formula	symmetry	system	method	remark	result
orthorhombic-I HfO₂	Pbca	+2% axial strain in the [100] direction	PET-OMAD-S (machine-learned potential)	-	energy relative to the unstrained cell 4.343 meV/atom; uniaxial stress, positive in tension 6.462 GPa
AlIn₄N₄As	R3m	-1.2% axial strain in the [0001] direction	GGA-PBEsol	doubtful	energy relative to the unstrained cell 1.282 meV/atom
Cu₄Ge₂TeSSe₄	Cm	(010) in-plane biaxial strain of -1%	PET-OMat-S (machine-learned potential)	-	energy relative to the unstrained cell 1.461 meV/atom; mean in-plane stress, positive in tension -1.023 GPa
Pt₄CaSrSb₄	P4mm	(001) in-plane biaxial strain of +1.5%	MACE-MPA-0 (machine-learned potential)	-	energy relative to the unstrained cell 2.129 meV/atom; mean in-plane stress, positive in tension 0.955 GPa
L10 AuCu	P4/mmm	-4.5% biaxial strain in the (100) plane, other dimensions held	EAM (force field)	-	energy relative to the unstrained cell 104.4 meV/atom; mean in-plane stress, positive in tension -31.40 GPa
Sn₃Si₂	R3̄m	+2% biaxial strain parallel to (0001), zero out-of-plane strain	MACE-MPA-0 (machine-learned potential)	-	energy relative to the unstrained cell 8.327 meV/atom; mean in-plane stress, positive in tension 2.152 GPa
SnBa₆O₈	Fm3̄m	(001) in-plane biaxial strain of +3%	GGA-PBEsol	doubtful: two programs disagree under PBEsol	energy relative to the unstrained cell 15.71 meV/atom
AlSiO₃	P3̄1m	-1% axial strain in the [11̄00] direction	SevenNet-l3i5+D3(BJ) (machine-learned potential)	-	energy relative to the unstrained cell 1.015 meV/atom; uniaxial stress, positive in tension -2.982 GPa
Si5C2Sn3	Cm	+2% uniaxial strain along [010], other dimensions held	SevenNet-0 (machine-learned potential)	-	energy relative to the unstrained cell 3.201 meV/atom; uniaxial stress, positive in tension 2.512 GPa
NbTiN₂	P4/mmm	+1.6% biaxial strain parallel to (001), zero out-of-plane strain	mBEEF	doubtful	energy relative to the unstrained cell 10.82 meV/atom
NbP₂	C2/m	(001) in-plane biaxial strain of +2%	WC	-	energy relative to the unstrained cell 11.77 meV/atom; mean in-plane stress, positive in tension 5.409 GPa
wolframite-type WMgO₄	P2/c	(001) in-plane biaxial strain of -0.5%	r²SCAN+rVV10	-	energy relative to the unstrained cell 0.640 meV/atom; mean in-plane stress, positive in tension -1.450 GPa
Mg₂SiGeO₆	P1	+1.5% strain along [001], no Poisson relaxation	rigid-ion Morse (force field)	doubtful: it relaxed to a cell whose proportions differ from the given one's by over 8%	energy relative to the unstrained cell 1.620 meV/atom; uniaxial stress, positive in tension 3.222 GPa
AlSc₂	P6₃/mmc	+1% biaxial strain parallel to (101̄0), zero out-of-plane strain	PET-OMAD-S (machine-learned potential)	-	energy relative to the unstrained cell 1.956 meV/atom; mean in-plane stress, positive in tension 1.548 GPa
Ni₆CrSb	P4/mmm	+1.6% strain along [110], no Poisson relaxation	MACE-MPA-0 (machine-learned potential)	-	energy relative to the unstrained cell 2.764 meV/atom; uniaxial stress, positive in tension 4.451 GPa
Co₃Mn₂Si	Cmmm	(001) in-plane biaxial strain of +3%	SevenNet-0 (machine-learned potential)	-	energy relative to the unstrained cell 6.133 meV/atom; mean in-plane stress, positive in tension 3.422 GPa
Cu₅NiPt₄	P4/mmm	+2% biaxial strain parallel to (001), zero out-of-plane strain	GGA-PBEsol	-	energy relative to the unstrained cell 13.76 meV/atom; mean in-plane stress, positive in tension 8.522 GPa
Zr2NiS4	Cm	-1.5% uniaxial strain along [010]	GFN1-xTB (tight binding)	doubtful: it relaxed to a cell whose proportions differ from the given one's by over 8%	energy relative to the unstrained cell 0.897 meV/atom; uniaxial stress, positive in tension -0.870 GPa
Hg₄CdSe₃STe	C222₁	(010) in-plane biaxial strain of -1%	HSE	-	energy relative to the unstrained cell 0.865 meV/atom; mean in-plane stress, positive in tension -0.465 GPa
Pb4SnS5	R-3m	+4.5% shear strain between [11-20] and [1-100]	SOGGA	-	energy relative to the unstrained cell 5.662 meV/atom; shear stress 1.615 GPa
Zr4N2O5	I4cm	+2% biaxial strain in the (110) plane	GGA-PBEsol	-	energy relative to the unstrained cell 11.11 meV/atom; mean in-plane stress, positive in tension 7.385 GPa
NiFe₂	Immm	+2% biaxial strain parallel to (010), zero out-of-plane strain	MEAM (force field)	doubtful: it relaxed to a cell whose proportions differ from the given one's by over 8%	energy relative to the unstrained cell 10.29 meV/atom; mean in-plane stress, positive in tension 6.693 GPa
Kr	P6₃/mmc	+2% axial strain in the [11̄00] direction	r²SCAN+D3(BJ)	-	energy relative to the unstrained cell 0.274 meV/atom; uniaxial stress, positive in tension 0.091 GPa
Ga₂S₂Te	I4₁md	-0.5% axial strain in the [100] direction	SevenNet-l3i5 (machine-learned potential)	-	energy relative to the unstrained cell 0.087 meV/atom; uniaxial stress, positive in tension -0.204 GPa